Computed values

[PBE+D3(BJ)] chalcopyrite CaGeN2: heat of formation = -0.90 eV atom⁻¹
[optB86b-vdW] O8 Pb5 Sn1 (space group P4_22_12) (remark: doubtful: it includes the strain energy of another functional's geometry): heat of formation = -1.40 eV atom⁻¹
[rev-vdW-DF2] C4 Ge1 Sn3 (space group Pm) (remark: doubtful: it includes the strain energy of another functional's geometry): heat of formation = 0.75 eV atom⁻¹
[DFT-LDA] 1T-HfS2 (remark: doubtful: it includes the strain energy of another functional's geometry): heat of formation = -1.70 eV atom⁻¹
[PBE+D3(BJ)] Se4 Sn1 Ti1 (space group P2_1/m): heat of formation = -0.70 eV atom⁻¹
[DFT (PBE)] Be2 Ca1 Ge2 (space group P4/nmm): heat of formation = -0.26 eV atom⁻¹
[DFT (PBE)] Hf1 O4 Zr1 (space group Cmmm): heat of formation = -3.43 eV atom⁻¹
[DFT-LDA] γ-GaSe (space group R3m) (remark: doubtful: it includes the strain energy of another functional's geometry): heat of formation = -0.53 eV atom⁻¹; vs measured: GaSe (phase not stated): formation enthalpy = -0.8354 eV/atom